Calculated properties

Within r2SCAN+D3(BJ)-ATM, Sc substituting for Ba (site 3 of 3) in Ba5Nb4O15 in P-3m1 (1 in 5) is found to have a substitutional energy of 0.77 eV.
Within r²SCAN, Si substituting for Ga in Au2Ga2Sn in P63/mmc (1 in 12) is found to have a substitutional energy of 0.72 eV.